GW (G₀W₀@r2SCAN) run on SbAs3Te6 (P21/m, #11) finished: theoretical width of the largest electronic gap close to EF = 0.670 eV, theoretical ε(lowest unoccupied) − ε(highest occupied) = 0.670 eV
PBEsol run on (101)-oriented WNi4 surface (I4/m, #87), 6.0-Å-thick slab finished: surface energy γ = 3.3 J/m2